zinc-blende Si₀.₅Ge₀.₅, Sn replacing Ge adjacent to a Si-site vacancy (SnGe–VSi), an ordered alloy, charge -1, spin 1/2, about Cs symmetry, nucleus: Ge with 3 Si at 2.39 to 2.45 Å and 1 Sn at 3.02 Å, with the most spin, mean of 2 alike
functional: PBEsol on HSE06 geometries
remark: sensitive to the k-mesh; the isotropic part lacks core polarization
isotropic ⁷³Ge hyperfine constant: -60.0 MHz
⁷³Ge axial hyperfine parameter b (defined by A∥ = a + 2b): -5.72 MHz

amorphous indium gallium oxide with an atomic In:Ga ratio of 2:1, O atom (bonded to 1 In and 2 Ga; 2.41 Å from the defect) at an O vacancy holding one H (charge -1; as H on metal; the missing O was bonded to 1 In and 2 Ga; nearest metals In at 1.5 Å, Ga at 2.1 Å, Ga at 2.1 Å, In at 3.2 Å and Ga at 3.4 Å)
functional: LAK on r2SCAN geometries
remark: such values missed their lab check; a learned potential made the glass; the structure isn't a minimum in HSE06; it may ionize in a larger cell; metals trap two of the electrons, and in HSE06 such forms are almost never as stable as charge +1
NQCC C_Q for ¹⁷O: 5.38 MHz

amorphous 1:4:1 indium-gallium-zinc oxide, Zn atom (bonded to 4 O; 3.30 Å from the defect) at an O vacancy (charge +2; the missing O was bonded to 2 Ga and 2 Zn; nearest metals Ga at 2.0 Å, Zn at 2.4 Å, Ga at 2.8 Å, Zn at 2.9 Å and Zn at 3.3 Å)
functional: LAK on r2SCAN geometries
remark: such values missed their lab check; a learned potential made the glass
zinc-67 quadrupolar coupling C_Q: 16.8 MHz

Mo_Ge-doped rutile-type GeO₂ (P42/mnm) at 4.17% Ge-site occupancy (1.5×10^21 cm^-3), periodic array of neutral dopants, at the undoped r2SCAN lattice, no spin-orbit coupling
functional: TASK on r2SCAN geometries
remark: not checked against measurements; one dopant per cell can't show mixed charge states
free carriers per dopant in the host bands: 0.00

clean GaSb(110), neutral Cd atom on Ga's site, 1.58 nm² cell
functional: HSE06-D3(BJ)//r2SCAN+rVV10
remark: r2SCAN+rVV10 missed its lab check; its electronic state is in doubt
segregation energy from the 6th layer to the outermost layer, negative when segregation is favoured: -0.28 eV
E_seg(6→2), negative = favourable: -0.17 eV
segregation energy from the sixth atomic layer to the third atomic layer, negative if favourable: -0.04 eV
segregation energy from layer 6 to layer 4, negative if favorable: -0.02 eV

[Pb(H₂O)₆]²⁺ + C₁₀H₁₂N₂O₈⁴⁻ ⇌ [Pb(C₁₀H₁₂N₂O₈)]²⁻ + 6 H₂O (aq), ligand, in any protonation state: ethylenediaminetetraacetate
functional: PBE0-D3(BJ)/SMD//B3LYP-D4 with no outer waters
remark: the same calculation in ωB97M-V/SMD missed its lab check; the method's mean absolute error on like measurements is 10.0 log units
log K for binding at 25 °C: 41.1

WF6 adsorbed on fluorinated α-Al2O3(0001), with 5.1 terminal F and 5.1 bridging F per nm², coverage 0.73 per nm², intact
functional: r2SCAN+rVV10
net QTAIM charge of the adsorbate: -0.09 e
adsorption-induced vacuum level shift: -0.69 eV

La-for-Mo substitution in amorphous MoN, mean over sites
functional: r²SCAN
remark: a learned potential made the glass
Bader charge of La: 1.60 e
La Bader volume: 17.2 Å^3
atomic magnetic moment of La: 0 μB
nearest-neighbour distance from La: 2.32 Å

adsorbate-free Ru(0001), band of the in-plane vibration of H bonded to three Ru (mixed with the up-and-down vibration of H bonded to three Ru; the higher in wavenumber of 2 such; 3 modes per cell) at the reacting site before the step SiH2* → SiH* + H* (earlier: SiH4 dissociates at its bond to H, then the fragment gives H to the face), 1.0 nm² cell
functional: r2SCAN+rVV10
remark: one H had left the Si atom beforehand, which the equation doesn't show
contribution of the assigned motion to the band: 76 %

Ga-La co-doped h-BN-like AlN (4.17% Ga, 4.17% La of cation sites), constrained to be planar, stress-free, one quasi-random Al44Ga2La2N48 cell
functional: PBEsol
remark: the same calculation in HSE06 missed its lab check
calculated band gap (counting any defect levels): 2.57 eV

ordered Hf₀.₅Zr₀.₅O₂ in Pc, #7, La replacing Zr adjacent to W replacing Hf (LaZr–WHf), polar orthorhombic phase, Hf and Zr in alternate (001) planes, charge -2, spin 3/2, about C1 symmetry, nucleus: O with 1 Hf at 2.05 Å, 1 W at 2.11 Å, 1 Zr at 2.18 Å and 1 La at 2.83 Å, 2.11 Å from the atom with the most spin
functional: DD-PBE0 on HSE06 geometries
Fermi contact hyperfine coupling a_iso of ¹⁷O: -1.15 MHz
axial component of the ¹⁷O hyperfine tensor, (A∥ − A_iso)/2: 1.97 MHz
N↑ − N↓ in the atom's Voronoi cell: 0.112 electrons

surface reaction HCl(a) → Cl(a) + H(a) over Si-terminated NiSi₂(111) precovered by Cl at 9.5 per nm², 1.15 nm² cell
functional: harmonic transition-state theory on r2SCAN+rVV10//rev-vdW-DF2
remark: the same calculation in rev-vdW-DF2 missed its lab check on clean surfaces' barriers; the surface itself rearranges; the layer rearranges into a higher form than its reference, and a lower one may exist
log10 k_fwd (s⁻¹) at 200 °C: -2.4
log10 k_fwd (s⁻¹) at 300 °C: 0.0
log10 k_fwd (s⁻¹) at 400 °C: 1.7
common logarithm of the rate constant of the back reaction in s⁻¹ per site, at 300 °C and unit coverages: 1.0
log10 of the reactive sticking coefficient at 300 °C, neglecting site blocking by the layer: -12.4

SiHCl₃* → SiCl₃* + H* on Si-terminated tetragonal WSi₂(112) with 14.5 preadsorbed Si atoms/nm², 1.24 nm² cell
functional: rev-vdW-DF2
remark: this method missed its lab check on clean surfaces' barriers; the surface itself rearranges; the search may have missed a lower arrangement of the layer
reverse activation energy relative to the separately adsorbed products: 1.99 eV

Ni₂Al₃ in P3̄m1, #164, O at a vacancy of Ni near Ni on Al's site, replacing one 2d Al atom
functional: r²SCAN
remark: another form has nearly the same energy
ΔV_rel, 180-site supercell: -2.3 Å^3
shortest defect–Al distance: 1.76 Å
net atomic charge of the O defect atom from Bader analysis: -1.83 e

monoclinic hafnium oxide in P2₁/c, #14, C replacing O adjacent to Zr replacing Hf (CO–ZrHf), charge +1, spin 1/2, on the O site with 3 Hf at a mean 2.08 Å, about C1 symmetry, nucleus: C with 1 O at 1.45 Å, 1 Zr at 2.14 Å and 1 Hf at 2.21 Å, part of the defect and with the most spin
functional: r2SCAN on HSE06 geometries
N↑ − N↓ in the atom's Voronoi cell: 0.709 electrons

γ-polytype InSe (R3m) where Sn occupies 2% of the In sites, dopant density 3.4 × 10²⁰ cm⁻³, bulk layered crystal, periodic array of neutral dopants, site beside 3 Se and 1 In (in its layer's upper half, along z), at the undoped r2SCAN+rVV10 lattice, site symmetry m, no spin-orbit coupling
functional: LAK on r2SCAN+rVV10 geometries
remark: not checked against measurements; another form is close in energy, and other methods may prefer it
v_doped/v_undoped (conduction band velocity, supercell folding corrected, at the filling level for one electron per dopant): 0.96
unfolded CB spectral weight at EF assuming 1 e⁻ per dopant: 88 %
fraction of conduction-band weight on tin at the level one electron per dopant would fill to: 3.4 %
projected weight of the undoped conduction band on the atom to be replaced, at the level one electron per dopant would reach: 0.8 %

amorphous gallium zinc oxide with an atomic Ga:Zn ratio of 1:5, O atom (neighbours Ga at 1.86 Å (which has 5 O), Ga at 1.90 Å (4 O), Zn at 2.04 Å (4 O), Zn at 2.17 Å (4 O)), defect-free, quenched sample 6, 1 eV broadening, energy scale calibrated to ZnO's measured peak
functional: r2SCAN with half a core hole
remark: such values missed their lab check; a learned potential made the glass
O K-edge absorption onset at a cross section of 0.25 Mb: 532.86 eV
center of gravity of the O K-edge absorption from 528 to 548 eV: 539.08 eV
oxygen K-edge absorption peak energy (1st of 2 peaks): 535.7 eV
O K-edge absorption peak energy (2nd of 2 peaks): 540.2 eV

bixbyite indium oxide, Gd replacing In (GdIn), C2-symmetric In site, neutral
functional: r²SCAN
on-site force constant of Gd along the softest direction: 14.5 eV/Å²
on-site IFC of Gd (intermediate axis): 17.6 eV/Å²
on-site spring constant k_max of gadolinium in the direction of greatest stiffness: 19.2 eV/Å²

LiAl in Fd-3m, interstitial N next to a vacancy of Li
functional: LAK + defect scattering theory
remark: not checked against measurements; only metastable, as the same atoms are lower as a pair
specific residual resistivity (dilute limit): 322 μΩ cm per at.%

Si vacancy near the interface of SiO₂ on the polar faces of 4H-SiC (model 3), 5.8 Å into the 4H-SiC from interface 1, the Si face, (0001), of 4H-SiC against SiO2, at a site bonded to 4 C, Fermi level at the VBM of 4H-SiC, against Si
functional: HSE06
remark: one site in one model; the defect moves or rebonds away from this site; not checked against measurements
ΔEf, charge state +2: 3.77 eV
ΔEf, charge state 0: 7.17 eV

reaction Ti(cyclo[CCHCHCHCH])(N(CH3)2)3* → Ti(N(CH3)2)3* + cyclo[CCHCHCHCH]* on Si-terminated TiSi(210) (axes b < c < a)
functional: harmonic transition-state theory on r2SCAN+rVV10//rev-vdW-DF2
remark: the same calculation in rev-vdW-DF2 missed its lab check on barriers; an adsorbate's ring lies on the surface, and has nearly left its metal
log10 k_fwd (s⁻¹) at 200 °C: 1.5
log10 k_fwd (s⁻¹) at 300 °C: 3.3
log10 k_fwd (s⁻¹) at 400 °C: 4.6

clean Rh(111) surface after uptake of 4.0 O atoms/nm², reaction 1/2 O2(g) → O(surface), 0.75 nm² cell
functional: r2SCAN+rVV10
remark: this method missed its lab check; r2SCAN+rVV10's magnetism here may be an artefact
average ΔE of reaction over the coverage range from zero to the present coverage: -2.27 eV
mean energy of reaction for raising the coverage from 1.3 per nm² to this value: -2.27 eV

antimony telluride, recoiling Sb atom, tetradymite structure, bonded to 6 Te, 140-atom cell at 0 K, at r2SCAN+rVV10's lattice, kicked along [-0.38 -0.62 1 0.15], 31° from pointing at a bonded neighbour, on a line that passes 1.5 Å from the Te atom 2.6 Å ahead, one trajectory after a recoil of 7.57 eV
functional: r2SCAN molecular dynamics
PKA kinetic energy at t = 80.4 fs: 0.74 eV
PKA kinetic energy at t = 116.24 fs: 0.42 eV
PKA kinetic energy at t = 176.24 fs: 0.23 eV
PKA kinetic energy at t = 258.74 fs: 0.27 eV
PKA kinetic energy at t = 386.24 fs: 0.25 eV
PKA kinetic energy at t = 573.74 fs: 0.12 eV

free-standing 6-cation-layer (100) slab of body-centred tetragonal P42/mnm ZnO, indexed on a 5.5 × 5.5 × 3.3 Å cell, 2×1 cell, with 2 HF taken up on each face per 36 Å² cell
functional: LDA on r2SCAN+rVV10 geometries
remark: not checked against measurements
surface energy (mean of both faces, relative to the crystal and free HF at 0 K): -0.36 J m-2
0 K formation energy E_form relative to wurtzite bulk (P63mc) and HF(g): 6.1 meV per cation
parent bulk energy referenced to wurtzite (P63mc): 73.0 meV per cation
ΔE_ads per HF vs. the bare slab (exothermic if negative): -1.271 eV

a-Ga₂O₃, one Ar atom
functional: transition-state theory on r2SCAN on r2SCAN+rVV10 geometries
remark: not checked against measurements; a learned potential made the glass; uncertain by an order of magnitude or more; a real film may be far more permeable; in some cells a lower path may be missing, or the top is approximate, as no saddle converged, or one of the path's saddles is unconfirmed, so the barrier may be too low, or what the saddle joins is unconfirmed
median log10 gas permeability over 5 cells (mol·m⁻¹·s⁻¹·Pa⁻¹, dilute limit, 25 °C): -89.0
median log10 gas permeability over 5 cells (mol·m⁻¹·s⁻¹·Pa⁻¹, dilute limit, 200 °C): -61.4
median log10 gas permeability over 5 cells (mol·m⁻¹·s⁻¹·Pa⁻¹, dilute limit, 400 °C): -47.4

α-quartz silica, Zr replacing Si adjacent to Zr replacing Si (ZrSi–ZrSi), in its lowest form at each charge
functional: DD-r2SCAN
remark: depends on the cell's size; not checked against measurements
relaxation volume at charge +1, Fermi level at the top of the valence band: 20.0 Å^3
trace of the relaxation volume tensor for q = +1, EF at the CBM: 40.7 Å^3

Ge–O scission by HF(aq) + H₃O⁺(aq) in the GeF₃-OSiH₃ cluster representing the oxide of SiGe, 3 further explicit waters, etchant at 1 mol/L, its parts already together, associative path
functional: ωB97M-V/SMD//B3LYP-D4
remark: this method missed its lab check; the vibrations don't confirm a saddle
maximum Gibbs energy rise from the reactants or any minimum to a later transition state at 25 °C: 33.8 kJ mol⁻¹
decadic logarithm of the Eyring–Polanyi rate per bond in s⁻¹ at 25 °C with the pre-formed etchant complex at 1 mol dm⁻³: 6.9

hydrogenated amorphous silicon, with 10% H (modelled as H12Si108), reaction Si-Si + H2S → Si-SH + H-Si of one molecule with one Si-Si bond, at one 2.35 Å bond picked for a low transition state, with the attacked Si bonded to 4 Si, and the leaving Si to 4 Si at angles of 99°, 104° and 119° to the bond, at the transition state
functional: r2SCAN+rVV10
remark: a learned potential made the glass; the highest of 2 saddles
net atomic charge on the attacked Si (Bader): 0.31 e
AIM charge on the departing silicon atom: 0.02 e
AIM charge on the sulfur atom from the reactant molecule: -0.48 e
QTAIM charge of the transferred H atom: -0.20 e

S at the coincidence interface of Ru(0001) with Ti(0001), substituting on the most open Ru site, one solute atom per 1.01 nm², matched at 16:13 surface cells, rotated by 13.9°, Ti strained by 2.2% and 2.2%
functional: r²SCAN
remark: not checked against measurements; an idealized interface, with no sites tried inside the Ti
segregation energy ΔE_seg from a bulk Ru substitutional site (negative if bound): -2.29 eV

magnesium fluoride in P4₂/mnm, #136, rutile-type structure, in shear on (110) along [001], other stresses relaxed
functional: r²SCAN
min. phonon freq. (24.5% shear strain, small-supercell q-points, excl. Γ acoustic modes, imaginary if < 0): 1.07 THz

amorphous 2:1:2 indium-gallium-zinc oxide, Zn atom (bonded to 4 O at 1.86 to 2.02 Å), defect-free, quenched sample 6
functional: LAK on r2SCAN geometries
remark: such values missed their lab check; a learned potential made the glass
zinc-67 quadrupolar coupling C_Q: -23.0 MHz

interstitial H near the SiO₂/Si₀.₅Ge₀.₅(001) interface, with the Si₀.₅Ge₀.₅ strained to Si, 4.0 Å into the Si0.5Ge0.5 from interface 2, bonded to 2 Si at charge +1, bonded to 1 Si at charge -1
functional: r²SCAN
remark: one site in one model; a metastable level in HSE06; its depth differs with its charge; the same calculation in HSE06 missed its lab check
energy of the +1/0 transition level relative to the valence-band edge of Si₀.₅Ge₀.₅: 0.33 eV